Calculated properties

## Au2Cu2SnSb [I4mm]
r2SCAN+D3(BJ)-ATM+SOC results
formation energy from the elements: -0.03 eV atom⁻¹